When N2 O3 Zr8 (C2/m, No. 12) is calculated with r2SCAN, with independent particles, the k_film(365 nm) is 2.32 and the refractive index n of the film at 365 nm is 2.53.

When Ag1 Cu1 S3 (C2/c, No. 15) is calculated with r2SCAN, with independent particles, the k_film(365 nm) is 0.69 and the refractive index n of the film at 365 nm is 2.52.

When O5 S1 Te1 (P-1, No. 2) is calculated with r2SCAN with the gap of HSE06, with independent particles, the k_film(365 nm) is 0.00 and the refractive index n of the film at 365 nm is 1.99.

When Ga2 Mg4 Nd1 (Cmmm, No. 65) is calculated with r2SCAN, with independent particles, the k_film(365 nm) is 3.30 and the refractive index n of the film at 365 nm is 1.33.